Within one-shot HSE06 on r²SCAN+rVV10 orbitals and geometries, a free-standing (100) film of 2 cation layers cut from monoclinic (P21/c) HfO2 (bare) (remark: this method missed its lab check; the k-mesh can miss a band edge) is found to have an ionisation energy I from bulk E_v (mean of top and bottom faces) of 8.43 eV.

Within one-shot HSE06 on r²SCAN+rVV10 orbitals and geometries, an unsupported 6-cation-layer Hf0.5Zr0.5O2 (010) slab cleaved from the monoclinic P21/c phase (alternately stacked Hf and Zr planes, NH replacing O at a coverage of 1 per 27 Å² cell on each face) (remark: not checked against measurements; sensitive to the arrangement of H; the k-mesh can miss a band edge) is found to have a VBM depth below the mean vacuum level of the two faces of 7.00 eV, an average electron affinity (EA) of the top and bottom surfaces of 2.51 eV and a computed band-gap energy (counting any surface states) of 4.5 eV.